DD-PBE0 on HSE06 geometries gives substitutional rhodium on the silicon site (Rh_Si) in β-Si3N4 (charge -2, spin 3/2, about Cs symmetry, nucleus: N with 3 Si at 1.74 to 1.76 Å, 2.95 Å from the atom with the most spin) an a_iso(¹⁴N) of 3.52 MHz, an axial part b of the ¹⁴N hyperfine interaction (A∥ = a_iso + 2b) of 0.79 MHz, an e²Qq/h (¹⁴N) of -2.30 MHz and a Voronoi spin population of the atom of 0.044 electrons.
PBEsol on r2SCAN geometries predicts that Mg impurity in WN (Pm-3m) (element-rich limits at μ_i = μ_i(pure element) or where a vacancy formation energy reaches zero, other compounds neglected) (remark: not checked against measurements; this route is in doubt) has an equilibrium E_a for interstitial diffusion from the ground-state site, W-rich of 7.74 eV and an equilibrium E_a for interstitial diffusion from the ground-state site, N-rich of 7.74 eV.
harmonic transition-state theory on rev-vdW-DF2 predicts that the reaction Ir(CH2CHCHCH2)(Cp)* + O* → Ir(CH2CHCHCH2)* + cyclo[CH(O)CHCHCHCH]* on Ir(211) (remark: this method missed its lab check on barriers; the path may rise further; only an estimate, as no saddle converged) has a log10(k_rev/s⁻¹) at 300 °C, per site at unit coverages of -14.2.
DD-r2SCAN gives substitutional nitrogen on the oxygen site (N_O) in zircon-type HfSiO4 (spin magnetic moments of 1 and 0 μB in charge states +2 and +1, respectively, metastable in charge state +1) (remark: one charge is never the lowest (negative U); the same atoms are lower as another defect; such barriers missed their lab check, and real ones can be far lower) a classical barrier for hole capture at charge state +1 (configuration-coordinate diagram) of 0.18 eV and a hole capture barrier from Marcus theory (initial charge state +1) of 0.14 eV.